Calculated properties

At the r²SCAN level, Pd at the Σ7 (21-30)[0001] symmetric tilt grain boundary in hcp Ru (substituting for Ru 0.6 Å from the boundary plane, one solute atom per 0.61 nm²) (remark: this method missed its lab check) shows a segregation energy relative to a substitutional site in bulk Ru (negative = favorable segregation) of -0.25 eV.
According to PBEsol (partly with r2SCAN force constants) + T-matrix and Boltzmann transport, a Fe$_{Zr}$ center in monoclinic zirconium dioxide in P2$_{1}$/c (charge -1, 5 unpaired electrons, no free-carrier scattering, averaged over directions) (remark: the same calculation in r2SCAN missed its lab check on dopants that give free carriers; the defect's scattering is probably a little low; leaves out scattering by the defect's spin or reorientation; the host's anharmonic force constants fit less well than usual) has a threshold defect concentration (10% decrease in lattice thermal conductivity κ$_{lat}$, 300 K) of 6.7e+19 per cm³.
According to transition-state theory on r2SCAN+rVV10, the etch step (*O)3Si(OH) + HF(g) + HF(g) → (*O)2SiF(OH) + *OH + HF(g) (HF breaking the Si-O back bond, with a second HF as the proton's relay) on SiO$_{2}$ (amorphous, free surface OH: 1.4 nm⁻²) (at the Si that starts bonded to O at 1.62, O at 1.63, O at 1.65 and O at 1.66 Å, whose 1.66 Å bond breaks, 1.45 nm² cell) (remark: this method missed its lab check on barriers; a higher saddle may lie on the way; one patch of a glass that a learned potential made; one site of one small amorphous model; the barrier may be largely the molecule's release from another site; the surface is metastable, as it has a lower form) has a log₁₀[k(25 °C)/s⁻¹] for reaction from the adsorbed complex of -3.7 and a log₁₀[k(250 °C)/s⁻¹] for reaction from the adsorbed complex of 3.5.
At the r²SCAN level, P on N's site next to interstitial Be in wurtzite GaN in P63mc (charge +2) (remark: such values missed their lab check, which had only other elements) shows an initial-state chemical shift of the Ga 2p binding energy with respect to the defect-free host, averaged over 2 atoms located 1.9 Å from the center of the defect of 1.13 eV, an initial-state Ga 2p BE shift vs. pristine bulk (one atom, 2.5 Å from defect center) of 1.47 eV, an initial-state Ga 2p BE shift vs. pristine bulk (one atom, 2.9 Å from defect center) of 1.02 eV, an initial-state Ga 2p BE shift vs. pristine bulk (one atom, 3.0 Å from defect center) of 0.77 eV, an initial-state chemical shift of the Ga 2p binding energy with respect to the defect-free host, averaged over 2 atoms located 3.4 Å from the center of the defect of 1.24 eV and an initial-state Ga 2p BE shift vs. pristine bulk (one atom, 3.5 Å from defect center) of 0.68 eV.
According to LAK on r2SCAN geometries, an O atom (bonded to 2 Ga and 1 Zn at 1.83 to 1.91 Å) (the lower in coupling of 2 such) in amorphous Ga-Zn oxide (Ga:Zn = 5:1) (defect-free, quenched sample 6) (remark: such values missed their lab check; a learned potential made the glass) has an oxygen-17 quadrupolar coupling C_Q of 4.52 MHz.
At the LDA level, manganese replacing ruthenium at a Σ5 (210)[001] symmetrical tilt boundary in CsCl-structured RuAl (2.51 solute atoms per nm²) shows a μ(Mn solute) of 2.71 Bohr magnetons.
At the LAK ΔSCF on r2SCAN geometries level, a Zn atom (with a share of the trapped electrons; neighbours O at 1.90 and 2.01 Å; nearest metal Zn at 2.38 Å; 1.88 Å from the defect) at an O vacancy (charge 0; the missing O was bonded to 4 Zn; nearest metals Zn at 1.8 Å, Zn at 1.8 Å, Zn at 1.9 Å, Zn at 3.0 Å and Ga at 3.3 Å) in amorphous gallium-zinc oxide (1:1 Ga:Zn) (remark: not checked against measurements; a learned potential made the glass) shows a core-electron binding energy shift ΔCEBE of Zn 2p from the Zn mean in the defect-free film of 0.10 eV.
At the GGA-PBEsol level, the [011] step on the (100) surface of cubic nickel (Ni) in Fm-3m (unreconstructed, one layer high, from the vicinal (5 -1 1) surface with terraces 6.1 Å wide, for the Ni atom with 8 neighbours within 2.94 Å) shows a displacement u$_{⊥}$ from the bulk lattice site (normal to the vicinal plane, positive outwards) of -0.04 Å, an average bond length change relative to bulk of -1.2 %, an occupied d-band center relative to the Fermi level of -1.73 eV and an on-site magnetic moment m of 0.74 Bohr magnetons.
At the r²SCAN level, C substituting for Si at the coincidence interface of B20 CoSi(001) with bcc Ta(110) (one solute atom per 1.15 nm², matched at 6:15 surface cells, rotated by 1°, Ta strained by 2.7% and -3.2%) (remark: not checked against measurements; an idealized interface, with no sites tried inside the Ta; r2SCAN probably overstates its magnetism; a lower structure may exist; a lower, rearranged form isn't counted; may not be fully relaxed; the host has moments that may be an artifact; the interface was relaxed in a higher electronic state; the conductor would break within itself first) shows a free-surface segregation energy from a substitutional site in bulk CoSi (negative if bound), solute on the CoSi fracture surface of -1.44 eV.
According to HSE, Y on Al's site next to Y on Al's site in alpha-Al2O3 in R-3c (charge -1, spin 1/2, about C1 symmetry, nucleus: O with 3 Al at 1.81 to 2.04 Å and 1 Y at 2.26 Å, 3.09 Å from the atom with the most spin) has a ¹⁷O principal hyperfine coupling constant (smallest in magnitude) of -48.1 MHz, an intermediate-magnitude principal value of the ¹⁷O hyperfine tensor of -48.5 MHz, an oxygen-17 hyperfine interaction tensor eigenvalue farthest from zero of -58.2 MHz and a core correction A$_{1c}$ to the ¹⁷O Fermi-contact hyperfine coupling of 1.46 MHz.
At the r2SCAN+rVV10 level, single Sr atom on freestanding 1T-SnS$_{2}$ monolayer with two S vacancies at nearest sites on opposite faces (remark: this method missed its lab check; a lower state that displaces an atom of the sheet isn't counted) shows an energy relative to bulk Sr at its deepest site of -2.80 eV and a ΔE at the most stable site, relative to an adatom on the defect-free sheet of -0.76 eV.
At the harmonic transition-state theory on RPBE//rev-vdW-DF2 level, the surface step Mo(CH$_{3}$)Cl$_{4}$* + H* → MoCl$_{4}$* + CH$_{4}$* on the (111) face of molybdenum (remark: the path may rise further; a lower minimum lies just before the saddle; only an estimate, as no saddle converged; further bonds break past the saddle) shows a log10 of the forward reaction rate per site in s⁻¹ at unit coverages and 200 °C of 10.2, a log10 of the forward reaction rate per site in s⁻¹ at unit coverages and 300 °C of 10.7 and a log10 of the forward reaction rate per site in s⁻¹ at unit coverages and 400 °C of 11.1.
At the r²SCAN level, an O atom (bonded to 2 Ga and 1 Zn; to 1 Ga and 2 Zn without the defect; 2.66 Å from the defect) at an O vacancy with one H 4.3 Å away (charge -1; as H on metal; the missing O was bonded to 2 In and 2 Zn; the metals nearest to the vacant site are In at 1.7 Å, Zn at 1.9 Å, Zn at 2.0 Å, Zn at 2.6 Å and Zn at 3.3 Å) in non-crystalline In–Ga–Zn oxide with [In]:[Ga]:[Zn] = 1:1:2 (remark: not checked against measurements; a learned potential made the glass; it may ionize in a larger cell; metals trap two of the electrons, and in HSE06 such forms are almost never as stable as charge +1; includes a lasting rearrangement of the glass; without the cell's charged background, about 0.2 eV higher per unit of positive charge; with the core hole its sign may differ) shows an O 1s BE shift (initial state only) vs. mean O BE of the defect-free film of -0.45 eV and an initial-state contribution to the O 1s binding energy shift, referenced to the same atom with no defect present of 0.13 eV.
According to r2SCAN on r2SCAN+rVV10 geometries, a Si atom (bonded to 3 H and N) of intact adsorbed SiH3(NEt2) on a-HfO$_{2}$ (6.7 OH/nm²) (coverage 0.84 per nm²) (remark: one small patch, and a learned potential made the glass) has a Q$_{Bader}$ of Si (ground state) of 2.72 e, a net Bader charge of the core-ionized silicon atom, core-hole charge included of 2.03 e and a Bader electron gain ΔN of the adsorbate in response to core ionization (overestimates the transferred charge) of 0.15.
According to harmonic transition-state theory on r2SCAN+rVV10//rev-vdW-DF2, the reaction Co(tmeda)Cl2* → Co(tmeda)Cl* + Cl* on Si-terminated CoSi2(111) precovered with 6.1 I per nm² (1.49 nm² cell, tmeda: tetramethylethylenediamine) (remark: the same calculation in rev-vdW-DF2 missed its lab check on clean surfaces' barriers; an adsorbed state may be short-lived; the layer rearranges into a higher form than its reference, and a lower one may exist; the search may have missed a lower arrangement of the layer; no saddle, and the path may rise further; may be too fast, as any rise to the separated fragments isn't counted) has a log10(k$_{1}$/s⁻¹), forward step, T = 200 °C of 11.5, a log10(k$_{1}$/s⁻¹), forward step, T = 300 °C of 11.7 and a log10(k$_{1}$/s⁻¹), forward step, T = 400 °C of 11.7.
At the ωB97M-V/SMD//B3LYP-D4 level, the aqueous cleavage of the Si-O bond of Si(OH)3-OH by OH⁻ with N(CH3)4⁺ (3 further explicit waters, etchant at 1 mol/L, its parts already together, associative path) (remark: this method missed its lab check; the change with temperature is unreliable) shows a Δ‡G at 80 °C (greatest increase from the reactants or any preceding local minimum) of 50.1 kJ mol⁻¹ and a common logarithm of the transition-state theory (TST) rate per bond per second with 1 molar pre-associated etchant at 80 °C of 5.5.
According to r2SCAN+rVV10, the etch step (*Ge)GeCl3 + Cl2(g) → *GeCl + GeCl4(g) (Cl2 breaking the last Ge-Ge back bond; once the site has reacted with 2 HCl) on Ge(111):H (1 H per top Ge) (1.25 nm² cell) (remark: its k-points omit Γ, so the gap may be too wide; may include the relief of strain in an etched pit) has a theoretical band gap E$_{g}$ of the thin slab after reaction (surface states included, any gas-phase product removed) of 1.52 eV.
According to PBEsol on r2SCAN geometries, K migration by the vacancy mechanism in TiB2 in P6/mmm (on Ti's site, paired with a vacancy of Ti) (remark: not checked against measurements; may not be converged with the cell's size) has a vacancy–solute binding energy, positive for attraction of -0.18 eV.
According to rev-vdW-DF2, one Hf-for-Si substitution 5.6 Å deep in ZrSi$_{2}$(021) with Si termination (axes c < a < b, Hf relaxes off the site) (remark: this method missed its lab check on pure metals) has a substitution energy of Hf for Si relative to bulk Hf and bulk Si of 1.60 eV.
According to rev-vdW-DF2//r2SCAN+rVV10, the reaction N2H4(g) → N2H3* + H* (dissociative adsorption; N2H3 goes to the Al atom and H to the N atom) at two bonded surface atoms (bare Al and bare N) on bare AlN (11-20) surface (1.07 nm² cell) (remark: not checked against measurements) has an energy of adsorption of the unreacted species (exothermic taken as negative) of -2.42 eV, a reaction energy relative to the separated reactants of -1.89 eV and an energy of reaction from the separated reactants to the product, minimized over the sites tried of -2.37 eV.
According to rev-vdW-DF2, an ordered monolayer of the silanetriol C12H25F3O3Si (O-H* + R-Si(OH)3 → O-Si(OH)2R* + H2O, R = 12,12,12-trifluorododecyl) on β-Si$_{3}$N$_{4}$(0001) surface bearing 6.0 OH and 6.0 NH per square nanometer (4 molecules per nm², 2 per cell) (remark: this kind of calculation missed its lab check; such changes were mostly too negative; the silanes aren't cross-linked) has a work function shift ΔΦ on coating (vacuum-level step, excluding band bending) of 0.65 eV.
At the HSE06+D3(BJ) level, the V_O + 2F defect close to the a-SiO$_{2}$/1L-MoS$_{2}$ interface (1.8 Å into the amorphous SiO2 from interface 1) (remark: one site in one model; not checked against measurements) shows an energy required to remove 2 F as free atoms, with the charge staying at 0 of 11.78 eV, a binding energy (positive if bound) relative to 2 free F atoms (Fermi level at mid-gap of monolayer MoS2) of 11.78 eV and a binding energy (positive if bound) relative to 2 free F atoms (Fermi level at the CBM of monolayer MoS2) of 11.78 eV.
According to B3LYP-D4/C-PCM, the first intermediate in the cleavage of the Sn–O bond of the SnO$_{2}$ cluster model Sn(OH)$_{3}$-OSn(OH)$_{3}$ by HF$_{2}$⁻ in water (no further explicit waters, etchant at 1 mol/L, a path on which the metal first binds the new group; at this point: with the bond whole and a new group other than water on the metal) has a Sn–O distance to the leaving group of 1.993 Å, an internuclear separation R(Sn–F) of the new bond of 2.030 Å and an entering group–reaction centre–leaving group bond angle of 90 °.
According to ωB97M-V//ωB97X-D3(BJ), the product complex of the gas-phase protolysis RuOF4 + (CH3)3CNH2 → RuO((CH3)3CNH)F3 + HF (singlet) (remark: not checked against measurements) has a ΔH(298 K) relative to separated reactants of -135.0 kJ mol⁻¹.
At the r2SCAN+rVV10 level, the ligand transfer F* + AlCl2(CH3) → Cl* + AlFCl(CH3), which hands Cl to a top Hf atom (originally bonded to 6 F) on HfF$_{4}$(100) facet (1.52 nm² cell) shows a ZPE correction to the activation energy (from the start of the reaction path) of -0.01 eV, a difference in zero-point vibrational energy between the transition state and the separated reactants of 0.05 eV, a ZPVE correction to the adsorption energy before reaction of 0.07 eV and a zero-point correction to ΔE$_{r}$, non-interacting reactants to non-interacting products of 0.00 eV.
At the RPBE level, cubic beryllium selenide (BeSe) in F-43m (in tension along [100], other stresses relaxed) (remark: not checked against measurements; in r2SCAN an instability sets in before the peak) shows an ε$_{eng}$ at peak tensile stress of 50 %.
At the r2SCAN on HSE06 geometries level, a Bi$_{Sn}$ center in tetragonal rutile stannic oxide (charge 0, spin 1/2, about D2h symmetry, nucleus: Bi with 6 O at 2.16 to 2.18 Å, part of the defect and with the most spin) (remark: the isotropic part lacks core polarization) shows an A$_{iso}$(²⁰⁹Bi) of 28375 MHz and a b for ²⁰⁹Bi (A∥ = a + 2b) of -5.61 MHz.
According to PBE0-D3(BJ)//ωB97X-D3(BJ), the gas-phase dissociative electron attachment e⁻ + SbCl2(NEt2) → SbCl(NEt2)⁻ + Cl (remark: not checked against measurements) has a thermochemical threshold at 0 K of 2.02 eV.
At the HSE level, a nearest-neighbor Sn$_{Si}$–Cu$_{i}$ pair in silicon (Si) (charge 0, spin 1/2, about C2v symmetry, nucleus: Cu with 9 Si at 2.44 to 2.79 Å and 1 Sn at 2.77 Å, part of the defect and with the most spin) (remark: not checked against measurements; probably depends on the cell's size) shows a nuclear quadrupole coupling constant e²qQ/h of ⁶³Cu of 4.44 MHz and a η$_{EFG}$ of 0.32.
According to GGA-PBEsol, rock salt Al0.75Sc0.25N with C on 2.08% of the anion sites and O on 2.08% of the anion sites (stress-free, one quasi-random Al36Sc12CN46O cell) (remark: the same calculation in r2SCAN+rVV10 missed its lab check) has an energy referenced to the wurtzite polymorph of 83.5 meV per formula unit.
At the GGA-PBEsol level, hexagonal P1 Ru1 Ti1 in P-62m (remark: the lattice has imaginary phonons at 295 K in one or more functionals) shows a unit-cell edge length a of 6.201 Å and a unit cell dimension c of 3.6284 Å. As measured, P1 Ru1 Ti1 (P-62m) has a = 6.325, c = 3.542 Å (ordered Fe2P type).
According to r2SCAN on HSE06 geometries, Ga on C's site in C in Fd-3m (charge 0, spin 1/2, about C3v symmetry, nucleus: C with 3 C at 1.50 to 1.52 Å and 1 Ga at 1.78 Å, 2.92 Å from the atom with the most spin, mean of 3 alike) (remark: in a test radical the isotropic part was over 25% off the all-electron value) has an isotropic ¹³C hyperfine coupling constant of 2.61 MHz and a ¹³C anisotropic hyperfine parameter b (A∥ = a + 2b) of 4.57 MHz.